DFT results

Calculations on monoclinic Sn2HfGeO8 (P2/m, no. 10) with mBJ yield a mean electron mass of 0.35 m_e.
With GGA-PBEsol, we obtain for trigonal ZnSiN2 (zinc silicon nitride) (P3m1, no. 156) a mean electron mass of 0.24 m_e.
With LDA, we obtain for monoclinic TiCdCl6 (C2, no. 5) (remark: doubtful) a mean electron mass of 2.22 m_e.
Calculations on InGaAl4N6 (Pm) with mBJ yield a mean electron mass of 0.29 m_e.
Calculations on orthorhombic SnGeSSe (Pmc2_1, no. 26) with LDA yield a mean electron mass of 0.30 m_e.
Calculations on a sheet of Mo4SSe7 (Cm) (2 layers) with GGA-PBEsol yield a mean electron mass of 0.56 m_e.
With GLLB-SC, we obtain for monoclinic Cd2Zn2S3Se (Cm, no. 8) a mean electron mass of 0.17 m_e.
Calculations on monoclinic Al4GaInB2P8 (Pm, no. 6) with GGA-PBEsol yield a mean electron mass of 0.35 m_e.